Calculated properties

PET-MAD-S 1.6 (machine-learned potential) run on SnPt₂S₂Te₃Se, two-dimensional (2D) nanosheet, -2.4% uniaxial strain along a shortest lattice vector finished: energy difference ΔE with respect to the unstrained lattice = 4.800 meV/atom, in-plane uniaxial stress (+ tensile, − compressive) = -1.524 N/m
LDA run on Ba₃GeO₅ [I4/mcm] finished: minimum optical phonon frequency ω_min at the Γ point (imaginary modes negative) = -53.83 cm⁻¹